HSE06 on r2SCAN geometries gives an O atom (bonded to 1 In, 1 Ga and 1 Zn; 3.97 Å from the defect) at interstitial H (charge +1; as a hydroxyl; nearest metals Zn at 2.5 Å, In at 2.5 Å, Ga at 2.7 Å, In at 2.7 Å and In at 2.9 Å) in amorphous oxide with a metal composition of In:Ga:Zn = 2:1:1 (remark: such values missed their lab check; a learned potential made the glass; includes a lasting rearrangement of the glass) a ¹⁷O quadrupole coupling C_Q (eQV_zz/h) of 3.10 MHz. HSE06 on r2SCAN geometries gives an O atom (bonded to 2 Ga and 1 Zn; 3.09 Å from the defect) at interstitial H (charge +1; as a hydroxyl; nearest metals Ga at 2.5 Å, Zn at 2.5 Å, Zn at 2.8 Å, Ga at 3.0 Å and Zn at 3.3 Å) in gallium zinc oxide (amorphous, 1 Ga per 2 Zn) (remark: such values missed their lab check; a learned potential made the glass; includes a lasting rearrangement of the glass) a ¹⁷O quadrupole coupling C_Q (eQV_zz/h) of 6.09 MHz. LAK on r2SCAN geometries gives an O atom (bonded to 3 In; 2.91 Å from the defect) at interstitial H (charge +1; as a hydroxyl; nearest metals Ga at 2.5 Å, In at 2.7 Å, In at 2.9 Å, Zn at 3.1 Å and Ga at 3.1 Å) in amorphous oxide with a metal composition of In:Ga:Zn = 2:3:1 (remark: such values missed their lab check; a learned potential made the glass) a ¹⁷O quadrupole coupling C_Q (eQV_zz/h) of 4.42 MHz. r²SCAN gives an O atom (bonded to 2 In and 1 Ga; 3.13 Å from the defect) at an O vacancy (charge +2; the missing O was bonded to 1 In and 2 Ga; nearest metals Ga at 1.7 Å, In at 2.3 Å, Ga at 2.9 Å, Ga at 3.0 Å and In at 3.5 Å) in amorphous oxide with a metal composition of In:Ga:Zn = 3:2:1 (remark: such values missed their lab check; a learned potential made the glass) a ¹⁷O quadrupole coupling C_Q (eQV_zz/h) of 4.63 MHz and a quadrupolar asymmetry of 0.35. HSE06 on r2SCAN geometries predicts that an O atom (bonded to 2 In and 1 Zn; 2.46 Å from the defect) at an O vacancy with two H 3.6 and 3.9 Å away (charge +2; as one H on metal and a hydroxyl; the missing O was bonded to 1 In and 3 Zn; the metals nearest to the vacant site are Zn at 1.7 Å, Zn at 2.2 Å, Zn at 2.2 Å, In at 2.5 Å and Zn at 3.0 Å) in amorphous oxide with a metal composition of In:Ga:Zn = 2:1:3 (remark: such values missed their lab check; a learned potential made the glass) has a ¹⁷O quadrupole coupling C_Q (eQV_zz/h) of 5.67 MHz. r²SCAN gives an O atom (bonded to 1 Ga and 3 Zn at 1.91 to 2.02 Å) in gallium zinc oxide (amorphous, 2 Ga per 1 Zn) (defect-free, quenched sample 4) (remark: such values missed their lab check; a learned potential made the glass) a ¹⁷O quadrupole coupling C_Q (eQV_zz/h) of 2.46 MHz and a quadrupolar asymmetry of 0.54. HSE06 on r2SCAN geometries predicts that an O atom (bonded to 3 Ga at 1.81 to 2.00 Å) in amorphous Ga-Zn oxide (Ga:Zn = 5:1) (defect-free, quenched sample 8) (remark: such values missed their lab check; a learned potential made the glass) has a ¹⁷O quadrupole coupling C_Q (eQV_zz/h) of 5.24 MHz. HSE06 on r2SCAN geometries predicts that an O atom (bonded to 3 In; 3.51 Å from the defect) at interstitial H (charge +1; as a hydroxyl; nearest metals Zn at 2.5 Å, In at 2.8 Å, In at 2.9 Å, In at 2.9 Å and In at 3.0 Å) in amorphous oxide with a metal composition of In:Ga:Zn = 10:1:1 (remark: such values missed their lab check; a learned potential made the glass) has a ¹⁷O quadrupole coupling C_Q (eQV_zz/h) of 3.68 MHz. HSE06 on r2SCAN geometries gives an O atom (bonded to 2 In and 2 Zn at 1.93 to 2.30 Å) in indium zinc oxide (amorphous, 2 In per 1 Zn) (defect-free, quenched sample 8) (remark: such values missed their lab check; a learned potential made the glass; the sign means little, as η is near 1) a ¹⁷O quadrupole coupling C_Q (eQV_zz/h) of -2.69 MHz. r²SCAN gives an O atom (bonded to 2 Ga; 2.81 Å from the defect) at interstitial H (charge -1; as H on metal; nearest metals Ga at 1.6 Å, Ga at 2.3 Å, Ga at 2.4 Å, Ga at 2.8 Å and Ga at 3.0 Å) in indium gallium oxide (amorphous, 1 In per 5 Ga) (remark: such values missed their lab check; a learned potential made the glass; usually not the lowest form at this charge) a ¹⁷O quadrupole coupling C_Q (eQV_zz/h) of -5.90 MHz and a quadrupolar asymmetry of 0.57. HSE06 on r2SCAN geometries gives an O atom (bonded to 1 In, 1 Ga and 1 Zn; to 2 In, 1 Ga and 1 Zn without the defect; 3.84 Å from the defect) at interstitial H (charge +1; as a hydroxyl; nearest metals In at 2.6 Å, Zn at 2.7 Å, In at 2.8 Å, In at 2.8 Å and Ga at 2.9 Å) in amorphous oxide with a metal composition of In:Ga:Zn = 5:1:6 (remark: such values missed their lab check; a learned potential made the glass) a ¹⁷O quadrupole coupling C_Q (eQV_zz/h) of 4.11 MHz. r²SCAN predicts that an O atom (bonded to 4 In at 2.06 to 2.36 Å) in indium gallium oxide (amorphous, 2 In per 1 Ga) (defect-free, quenched sample 3) (remark: such values missed their lab check; a learned potential made the glass) has a ¹⁷O quadrupole coupling C_Q (eQV_zz/h) of 2.60 MHz and a quadrupolar asymmetry of 0.62. LAK on r2SCAN geometries gives an O atom (bonded to 1 In and 2 Ga; 3.11 Å from the defect) at an O vacancy (charge +2; the missing O was bonded to 1 In and 2 Ga; nearest metals Ga at 2.2 Å, Ga at 2.3 Å, In at 2.5 Å, Ga at 2.8 Å and Ga at 3.6 Å) in amorphous In-Ga oxide (In:Ga = 1:1) (remark: such values missed their lab check; a learned potential made the glass) a ¹⁷O quadrupole coupling C_Q (eQV_zz/h) of 3.73 MHz. r²SCAN gives an O atom (bonded to 2 Ga and 1 Zn; 3.64 Å from the defect) at an O vacancy (charge +2; the missing O was bonded to 1 Ga and 3 Zn; nearest metals Zn at 1.7 Å, Zn at 2.4 Å, Ga at 2.4 Å, Zn at 3.0 Å and Ga at 3.3 Å) in amorphous oxide with a metal composition of In:Ga:Zn = 1:1:2 (remark: such values missed their lab check; a learned potential made the glass; includes a lasting rearrangement of the glass) a ¹⁷O quadrupole coupling C_Q (eQV_zz/h) of -3.32 MHz and a quadrupolar asymmetry of 0.68. r²SCAN predicts that an O atom (bonded to 4 Zn at 1.94 to 2.06 Å) in indium zinc oxide (amorphous, 1 In per 5 Zn) (defect-free, quenched sample 5) (remark: such values missed their lab check; a learned potential made the glass) has a ¹⁷O quadrupole coupling C_Q (eQV_zz/h) of -3.16 MHz and a quadrupolar asymmetry of 0.35. HSE06 on r2SCAN geometries predicts that an O atom (bonded to 3 In and 1 Zn; 2.75 Å from the defect) (the higher in coupling of 2 such) at an O vacancy with one H 2.5 Å away (charge -1; as H on metal; the missing O was bonded to 2 In, 1 Ga and 1 Zn; the metals nearest to the vacant site are In at 1.8 Å, In at 1.9 Å, In at 2.7 Å, In at 3.3 Å and Ga at 3.6 Å) in amorphous oxide with a metal composition of In:Ga:Zn = 5:1:3 (remark: such values missed their lab check; a learned potential made the glass; it may ionize in a larger cell; metals trap two of the electrons, and in HSE06 such forms are almost never as stable as charge +1) has a ¹⁷O quadrupole coupling C_Q (eQV_zz/h) of 1.69 MHz.